Compound & System & Method & Ground-state partial charge on germanium from Bader analysis [e] & Ge Bader charge variation ΔQ with respect to the perfect lattice [e] \\
\hline
Ge (germanium) & substitutional Bi atom neighboring an interstitial F atom, at the measured lattice, charge 0, atom: Ge with 1 F at 1.94 Å, 3 Ge at 2.45 Å and 1 Bi at 2.80 Å, 1.9 Å from the defect & r²SCAN & 0.37 & 0.37 \\